Simulation summary

At the optB88-vdW level, thortveitite-type zinc pyrovanadate (+5.4% [010]/[100] shear strain) shows a computed VBM–CBM gap of 2.48 eV. At the DFT-PBEsol level, Sn2HgBi2 in I4/mmm shows a formation energy of 0.12 eV per atom. At the vdW-DF-C09 level, tetragonal Ba2Zn7Cd in P-4m2 (remark: doubtful: it includes the strain energy of another functional's geometry) shows a formation energy of -0.13 eV per atom. At the PET-OMat-S (machine-learned potential) level, rhombohedral Ga7N6Sb in R3m shows a minimum optical phonon frequency ω_min at the Γ point (imaginary modes negative) of 27.75 1/cm. At the hybrid DFT (HSE06) level, rhombohedral Pb2Cd3Se3Te2 in R3m shows a computed lowest direct band-gap energy E_dir of 1.782 eV. At the DFT (LDA) level, orthorhombic Mn3Co4Ni5 in Pmm2 shows a density of states within about 0.4 eV of the Fermi energy of 1.469 states/eV per atom, a spin polarization around the Fermi energy of 32.64 % and a largest single-site spin moment (m_max) of 2.483 μB. According to PET-OMat-S (machine-learned potential), PtPd2Au in P4/mmm (remark: without LO-TO splitting) has a maximum zone-center phonon frequency (no LO-TO splitting) of 186 1/cm. At the MS2 level, tetragonal VTaGe in I4/mmm (remark: doubtful: it includes the strain energy of another functional's geometry) shows a formation energy of -0.16 eV per atom. At the HSE06+D3(BJ) level, monoclinic C12Cl8N4O2 in C2/m shows a cell volume per atom of 16.1 A^3/atom. At the DD-r²SCANH level, cubic Ba2CrNbO6 in Fm-3m (remark: not the ground state) shows a net magnetization of 0.30 μB/atom. According to DFT (r2SCAN), monoclinic La2Hf2SiO9 in C2/m has an average distance from the Hf site to its 6 nearest neighbors of 2.063 angstrom. According to DFT-PBEsol, HfPdAu in I4mm has a cell volume per atom of 17.2 A^3/atom. According to DFT (LDA), rhombohedral LiLuS2 in R-3m ((0001)-plane biaxial strain: -3%) has a cell volume per atom of 17.3 A^3/atom. At the DFT (r2SCAN) level, orthorhombic tungsten silicide in Pnma ((001)-plane biaxial strain: -0.8%) shows a computed VBM–CBM gap of 0.00 eV. When WSi2 (hexagonal, P6222) is measured, the band gap is 0.4 eV (film, thermal gap from intrinsic region above 800 K, metastable phase, sheet resistivity vs temperature). According to rVV10, tetragonal Co5GaAs in P4/mmm has a formation energy of 0.03 eV per atom. According to DFT (r2SCAN), tetragonal Ti4O5 in I4/m ((001)-plane biaxial strain: +2%) has an a-axis lattice constant of 6.728 angstrom, a c of 4.105 angstrom, a mass per unit volume of 4.852 g/cc, a mean nearest-neighbor separation of 2.046 angstrom, a shortest Ti–X distance (X in the first shell) of 2.028 angstrom and a largest Ti–ligand distance in the first coordination shell of 2.162 angstrom. As measured, unstrained TiO1.25 (I4/m) has a = 6.594 Å (ordered tetragonal superstructure, long annealed at 700 and 400 C).